First-principles data

shorted metal-ferroelectric-metal structure of Pca2_1 Hf<sub>0.5</sub>Zr<sub>0.5</sub>O<sub>2</sub>(001) with O-terminated RuO<sub>2</sub>(100) as top and bottom electrodes, 8 cation planes thick, ordered alloy, rutile RuO2 strained to fit the film, abrupt single-domain model, polarization counted from cubic fluorite, with 1 O added for each outermost cation at its top interface, polarized away from the top interface, planes counted from the interface that the polarization points away from
functional: r²SCAN+rVV10
remark: not checked against measurements
average cation Bader charge in cation layer 7: 2.66 e
average cation Bader charge in cation layer 8: 2.63 e

shorted metal-ferroelectric-metal structure of Pca2_1 Hf<sub>0.5</sub>Zr<sub>0.5</sub>O<sub>2</sub>(001) with Ti-terminated TiN(111) as top and bottom electrodes, 8 cation planes thick, ordered alloy, rock-salt TiN strained to fit the film, abrupt single-domain model, polarization counted from cubic fluorite, with 1/2 O added and 1/2 H added for each outermost cation at its top interface, polarized toward the top interface, planes counted from the interface that the polarization points away from
functional: r²SCAN+rVV10
remark: not checked against measurements
average cation Bader charge in cation layer 7: 2.63 e
average cation Bader charge in cation layer 8: 2.25 e